{"formula": "LiRhCuSb(103) surface", "sg": "P4/nmm", "xc": "GGA-PBEsol", "E_surf [J/m2]": 0.94}
{"formula": "SnSe(11-21) surface", "sg": "P6_3mc", "xc": "r²SCAN", "E_surf [J/m2]": 0.18}
{"formula": "ordered FeSe1.5S0.5(101) surface", "sg": "P2_1", "case": "no spin", "xc": "r2SCAN+rVV10", "remark": "may be polar", "E_surf [J/m2]": 1.41}
{"formula": "RuSbAs", "sg": "P21/c", "case": "(010) surface", "xc": "r2SCAN+rVV10", "E_surf [J/m2]": 1.53}
{"formula": "TaCrGe(20-21) surface", "sg": "P-62m", "case": "no spin", "xc": "GGA-PBEsol", "E_surf [J/m2]": 2.48}
{"formula": "LaNb3S6(0001) surface", "sg": "P6_322", "xc": "r2SCAN+rVV10", "remark": "may be polar", "E_surf [J/m2]": 1.41}
{"formula": "Bi3InS6(11-20) surface", "sg": "R3m", "xc": "r2SCAN+rVV10", "E_surf [J/m2]": 0.61}
{"formula": "MnCo(210) surface", "sg": "Pm-3m", "xc": "r²SCAN", "E_surf [J/m2]": 2.39}